Simulation summary

r2SCAN molecular dynamics predicts that one impact of a neutral 25 eV Ar atom on Cl-terminated Ge(100)-(2×1) (one Cl per dimer atom) (perpendicular impact 0.1 Å from the topmost atom (Cl), trajectory 0.10 Å from Cl at +2.0 Å relative to the top and 0.69 Å from Ge at the top, substrate T = 0 K, depth referenced to the highest host atom, negative values above it) (remark: one trajectory, not a mean) has an instantaneous penetration depth of the projectile at 70.6 fs of -3.78 Å, an instantaneous penetration depth of the projectile at 99.7 fs of -4.31 Å and an instantaneous penetration depth of the projectile at 129.7 fs of -4.86 Å.

r2SCAN molecular dynamics gives one impact of a neutral 25 eV Ar atom on fluorinated monoclinic HfO2(-111), with 18.3 F per nm², after 4.6 exchanges per nm² of O for 2 F (incident along the normal, aimed at a point 0.1 Å from the highest Hf atom, on a line that passes 1.35 Å from F 1.2 Å above the top and 1.67 Å from F 1.0 Å above the top, slab at 0 K, depths below the host's highest atom, negative above it) (remark: one trajectory, not a mean) an instantaneous penetration depth of the projectile at 1.2 fs of -4.41 Å, an instantaneous penetration depth of the projectile at 7.1 fs of -3.76 Å, an instantaneous penetration depth of the projectile at 13 fs of -3.12 Å, an instantaneous penetration depth of the projectile at 19 fs of -2.49 Å, an instantaneous penetration depth of the projectile at 26.8 fs of -1.82 Å and an instantaneous penetration depth of the projectile at 31.4 fs of -1.62 Å.

r2SCAN molecular dynamics predicts that one impact of a neutral 50 eV Ar atom on β-Si3N4(0001) carrying 6.0 NH2 and 6.0 NH per nm² and 2.7 nm⁻² of added HCl (incident along the normal, on a line that passes 1.67 Å from Cl 1.9 Å above the top and 1.51 Å from H 0.5 Å above the top, slab at 0 K, depths below the host's highest atom, negative above it) (remark: one trajectory, not a mean) has an instantaneous penetration depth of the projectile at 0.8 fs of -5.16 Å, an instantaneous penetration depth of the projectile at 5 fs of -4.51 Å, an instantaneous penetration depth of the projectile at 9.2 fs of -3.86 Å, an instantaneous penetration depth of the projectile at 13.4 fs of -3.22 Å, an instantaneous penetration depth of the projectile at 17.7 fs of -2.58 Å and an instantaneous penetration depth of the projectile at 22.2 fs of -1.96 Å.

r2SCAN molecular dynamics predicts that one impact of a neutral 5 eV F atom on free h-BN monolayer in vacuum (normal incidence, aimed 0.1 Å from the highest B atom, on a line passing 0.10 Å from an B at the top and 1.38 Å from an N at the top, slab at 0 K, depths below the host's highest atom, negative above it) (remark: one trajectory, not a mean) has an instantaneous penetration depth of the projectile at 1.2 fs of -3.06 Å, an instantaneous penetration depth of the projectile at 9.7 fs of -2.43 Å, an instantaneous penetration depth of the projectile at 18 fs of -1.80 Å, an instantaneous penetration depth of the projectile at 26.5 fs of -1.26 Å, an instantaneous penetration depth of the projectile at 32.4 fs of -1.28 Å and an instantaneous penetration depth of the projectile at 54.7 fs of -1.81 Å.